HSE06 (partly with r²SCAN force constants) + T-matrix and Boltzmann transport predicts that substitutional Ba on the In site in GaInZnO4 (space group R3m, no. 160) (ordered model, charge -1, no free-carrier scattering, 1e20 defects/cm³, 300 K, relaxation-time approximation) (remark: the same calculation in r2SCAN missed its lab check on dopants that give free carriers; the defect's scattering is probably a little low; the real, disordered material conducts heat much less well) has a phonon frequency (below which 50% of the heat is carried) of 1.8 THz and a phonon mean free path (below which 50% of the heat is carried) of 120 nm. r²SCAN + T-matrix and Boltzmann transport gives substitutional B on the Hf site in m-HfO2 (charge +3, B relaxed off the site, like an interstitial beside a vacancy, no free-carrier scattering, 1e20 defects/cm³, 300 K, relaxation-time approximation) (remark: this method missed its lab check on dopants that give free carriers; the defect's scattering is probably a little low; the host's anharmonic force constants fit less well than usual) a phonon frequency (below which 50% of the heat is carried) of 2.0 THz and a phonon mean free path (below which 50% of the heat is carried) of 32 nm.